Calculated properties

According to DFT-PBE, EuMgAu (Pnma, no. 62) has a formation energy of -0.67 eV per atom. At the DFT (r2SCAN) level, zinc-blende cobalt(II) oxide (F-43m, no. 216) shows a calculated least direct gap of 0.71 eV. According to DFT (r2SCAN), Zr3Ni2PtAl3 (P-62m, no. 189) has a volume of 16.5 Å³ per atom. According to DFT (r2SCAN), Cs2PbSn (C2/c, no. 15) has a density of 4.89 g/cm³, an energy above competing phases of 10 meV/atom and a cohesive energy of 2.26 eV/atom.